First-principles data

| crystal | symmetry | method | volume [Å³ per atom] |
|---|---|---|---|
| O3PaTl | Pm-3m, no. 221 | HSE | 16.6 |